First-principles data

When the yttrium cobalt silicide Y3Co7Si2 [R-3m] is calculated with r2SCAN with spin–orbit coupling, the magneto-crystalline anisotropy energy density K_MCA is -0.50 MJ/m³ and the MCA energy is -0.078 meV per magnetic atom.